Calculated properties

- LaCu2GaGe (space group I4mm), Sn substitutional on Ga, 1 in 5: r2SCAN lattice constant a 4.269 Å, lattice constant c 10.17 Å, mean distance from the doped site to its 5 nearest neighbours 2.649 Å, change in volume per atom 1.785 %
- Cs2MgSnTe4 (space group I-42m), Ba substitutional on Cs, 1 in 8: r2SCAN lattice constant a 9.119 Å, lattice constant c 7.543 Å, mean distance from the doped site to its 10 nearest neighbours 3.798 Å, change in volume per atom -2.817 %
- β-plumbous oxide (space group Pbcm), Pd substitutional on Pb, 1 in 16: rVV10 lattice constant a 5.877 Å, lattice constant b 5.728 Å, lattice constant c 4.777 Å, mean distance from the doped site to its 4 nearest neighbours 2.090 Å, change in volume per atom 0.643 %
- A15 V3Au (space group Pm-3n), Re substitutional on vanadium, 1 in 24: r2SCAN (remark: doubtful: the cells may be in different spin or electronic states, so their differences needn't come from the stated change) lattice constant a 4.861 Å, mean distance from the doped site to its 14 nearest neighbours 2.820 Å, change in volume per atom 1.321 %